crystal  symmetry  case  method  remark  softest optical mode frequency at q = 0 (negative if unstable) [cm^-1]
Li4NI  #129  -  PET-OMAD-S+D3(BJ) (machine-learned potential)  -  -245.8
CuAu-ordered Ga2PAs  #115  -  PET-OMAD-S+D3(BJ) (machine-learned potential)  -  75.35
Sc4Sb2PSe  #123  -  DFT-PBEsol  -  68.78
Co2PdPt4  #107  -  MACE-MPA-0 (machine-learned potential)  -  54.03
KrF3  #14  external pressure of 1.5 GPa  r²SCAN+D3(BJ)  -  41.21
MgZn3S3Te  #160  -  PET-OMat-S (machine-learned potential)  -  43.95
Mn3Al2Sn  #65  -  PET-OMat-S (machine-learned potential)  -  137.8
HfVSb  #139  -  hybrid DFT (HSE06)  -  77.47
V2FeGaN  #123  -  DFT-PBEsol  -  100.2
MgNa2SnS4  #82  -  hybrid DFT (HSE06)  doubtful: it relaxed to a cell whose proportions differ from the given one's by over 8%  92.96
Ca3Mg3In2Ga  #189  -  DFT-PBEsol  -  82.10
Ni3Ag2Al  #12  -  PET-OMat-S (machine-learned potential)  doubtful  95.19